Calculated properties

SnSe with 10^19.5 sodium dopant atoms per cubic centimetre, synthesized at 590 °C with the anion share set to 1 by r2SCAN (remark: in holes, at the solubility limit) => log10 doping limit (cm⁻³) 20.53